Simulation summary

r²SCAN+rVV10 predicts that cesium silver copper bromide (Cs2AgCuBr4) (Fddd) has a mean Bader basin volume (Cs) of 39.8 Å³, a mean Bader basin volume (Ag) of 22.3 Å³, a mean Bader basin volume (Cu) of 15.2 Å³ and a mean Bader basin volume (Br) of 38.1 Å³.
r²SCAN gives copper manganese tantalum selenide (Cu6MnTaSe8) (F-43m) a mean Bader basin volume (Cu) of 14.8 Å³, a mean Bader basin volume (Mn) of 11.1 Å³, a mean Bader basin volume (Ta) of 14.3 Å³ and a mean Bader basin volume (Se) of 30.6 Å³.
r²SCAN+rVV10 shifted to the HSE06 gap gives potassium scandium indium bromide (KScIn2Br6) (R-3) a refractive index at long wavelengths of 2.00, an electronic permittivity of 4.02, a refractive index at 589 nm of 2.10, a birefringence at long wavelengths of 0.009, a birefringence at 589 nm of 0.011 and a Abbe number of 14.
r²SCAN+rVV10 gives strontium indium phosphide (SrInP) (P3m1) an energy of formation of -0.8 eV/atom.
r²SCAN predicts that the Ba-Mg-Pd compound BaMg5Pd2 (Immm) has a nearest neighbours (Mg–Pd) of 2.60 Å and a nearest neighbours (Ba–Pd) of 3.49 Å.
r²SCAN+rVV10 shifted to the HSE06 gap predicts that C12H12MnN10O2 (P21/c) has an onset of direct absorption at 1 per μm of 4.97 eV, a computed onset above band gap of 1.80 eV, an onset of direct absorption at 10 per μm of 5.18 eV, a direct absorption at 589 nm of 0.00 per μm and an efficiency of an ideal solar cell 0.5 μm thick by direct absorption of 0.6 %.
r²SCAN predicts that Cs2Cu2O19Si8 (P21/m) has an energy of formation of -2.7 eV/atom.
r²SCAN predicts that cerium praseodymium nitride (CePrN2) (R-3m) has a permittivity at 633 nm (ε1) of 1.9 and a permittivity at 633 nm (ε2) of 9.9.
r²SCAN gives the 99Ru Mössbauer spectrum of TaRu3Al2 (P4/mmm) a mean isomer shift against Ru metal of -0.29 mm/s.
r²SCAN gives the Mg-In-Ga compound Mg4In2Ga5 (P2/m) a field gradient Vzz (In) of 7.88 ×10²¹ V/m², a field gradient's asymmetry (In) of 0.22, a quadrupole coupling size (In) of 147 MHz and a highest NQR line (In) of 24.4 MHz.
r²SCAN gives Ni2PdPtTe6 (R3) a sizes of spin moments (with spin-orbit coupling, Ni) of 0.32 μB.
r²SCAN+rVV10 predicts that Pr2(C2O4)3·6H2O (P-1) has an electron density of states mass of 13 m_e, an effective density of conduction states at 300 K of 1.1e+21 per cm³, a distance to the next conduction band of 0.14 eV, a hole mass of 4.4 m_e, a hole density of states mass of 8.5 m_e and an effective density of valence states at 300 K of 6.2e+20 per cm³.